Computed values

- SbNTe (P21/c, No. 14): rVV10 average bond length from Te to its 2 closest atoms 2.881 angstrom